formula	space group	system	functional	remark	result
Nb4Mo	R-3m	-	PET-OMat-S (machine-learned potential)	without LO-TO splitting	highest Γ-point phonon frequency 213 1/cm
CuFeHf2	P4/mmm	-	HSE	-	electronic density of states near the Fermi level (within about 0.2 eV) 0.482 states/eV per atom; mean Fermi velocity ⟨vF⟩ 4.090 10⁵ m/s; isotropic shear modulus μ (Hill approximation) 81.03 GPa; aggregate Young's modulus Y (VRH) 206.6 GPa; elastic stiffness c11 269.2 GPa; elastic stiffness c12 79.99 GPa
B8P6SbAs	Amm2	uniaxially strained by -2.4% along [001]	TM	-	electron effective mass 0.30 m₀
Cu2Ag3Ir2	C2/m	-	GGA-PBEsol	-	enthalpy of formation 0.33 eV atom⁻¹